First-principles data

rhombohedral RbAg2BiCl6 [No. 146] / r²SCAN+rVV10 / mean Bader effective charge Q_B of Rb: 0.88 e / mean Bader effective charge Q_B of Ag: 0.62 e / mean Bader effective charge Q_B of Bi: 1.75 e / mean Bader effective charge Q_B of Cl: -0.64 e
tetragonal Mg3Pt2Au [No. 123] / r2SCAN / 5d-projected electron count per Pt site in the occupied bands: 9.4 / mean energy of the filled platinum 5d states measured from the Fermi level: -3.44 eV / 5d-projected electron count per Au site in the occupied bands: 9.8 / mean energy of the filled gold 5d states measured from the Fermi level: -5.10 eV
cubic YNi2Sn [No. 225] / r2SCAN / 5p-projected electron count per Sn site in the occupied bands: 3.1 / mean energy of the filled tin 5p states measured from the Fermi level: -3.40 eV
Mg2AgGa9 [P4/mmm] / r2SCAN / ε_2 at 3 eV excluding the intraband (Drude) term: 8.4 / ε_2 at 5 eV excluding the intraband (Drude) term: 2.1
La3Pt2Ga4 [C2/m] / r2SCAN / mean Bader effective charge Q_B of La: 1.48 e / mean Bader effective charge Q_B of Pt: -1.57 e / mean Bader effective charge Q_B of Ga: -0.33 e
monoclinic Y6IrS5 [No. 12] / r2SCAN / shear modulus of elasticity: 49.4 GPa / E: 123 GPa / Poisson coefficient: 0.24 / density ρ: 5.56 g/cm^3 / B: 78.2 GPa / universal anisotropy index (5G_V/G_R + K_V/K_R − 6): 0.34
orthorhombic BaMgCdF6 [No. 74] / r2SCAN / Mg quadrupolar coupling magnitude: 5.78 MHz / highest NQR transition frequency for Mg: 1.69 MHz / principal EFG component V_zz at the Cd site: -6.01 ×10²¹ V/m² / quadrupole asymmetry parameter for cadmium: 0.45
orthorhombic Ba6Zn2In [No. 71] / r2SCAN / mean atomic volume: 44.8 Å³ per atom
rhombohedral K3ReTeO8 [No. 160] / r²SCAN shifted to the HSE06 gap / ordinary-ray index of refraction at a wavelength of 589 nm: 1.77 / refractive index for 589 nm light polarised parallel to the c-axis: 1.78
trigonal La2Au4ZnSn [No. 164] / r2SCAN / calculated bandgap energy: 0.00 eV
trigonal Pu3TeBr7 [No. 156] / r²SCAN+rVV10 / Pu-projected spin moment magnitude from a calculation with spin-orbit coupling: 4.66 μ_B / net μ_spin (SOC): 14.58 μB per formula unit
monoclinic Ca2Ir3Si5 [No. 15] / r2SCAN / ε_2 at 0.5 eV excluding the intraband (Drude) term: 42 / ε_2 at 0.75 eV excluding the intraband (Drude) term: 38 / ε_2 at 1 eV excluding the intraband (Drude) term: 29 / ε_2 at 1.25 eV excluding the intraband (Drude) term: 25 / ε_2 at 1.5 eV excluding the intraband (Drude) term: 19 / ε_2 at 2 eV excluding the intraband (Drude) term: 15